DFT results

Formula  Space group  Method  Result
Eu2MgH6  P-3m1  r2SCAN meta-GGA  gap slope with pressure -16.7 meV/GPa; theoretical gap slope with log volume 0.87 eV; theoretical least direct gap slope with log volume 2.61 eV; log moment slope with log volume 0.00; hydrostatic bulk modulus 52.0 GPa
PbBiO(AsO4)  C2/m  r2SCAN meta-GGA  gap slope with pressure 19.1 meV/GPa; theoretical gap slope with log volume -1.30 eV; theoretical least direct gap slope with log volume -2.10 eV; hydrostatic bulk modulus 67.8 GPa
PdZrTe2  P3m1  r2SCAN+rVV10  gap slope with pressure -70.2 meV/GPa; theoretical gap slope with log volume 2.14 eV; theoretical least direct gap slope with log volume 0.68 eV; hydrostatic bulk modulus 30.5 GPa
Sc3AlO6  R-3  r2SCAN meta-GGA  gap slope with pressure 15.1 meV/GPa; theoretical gap slope with log volume -2.93 eV; theoretical least direct gap slope with log volume -3.13 eV; hydrostatic bulk modulus 193 GPa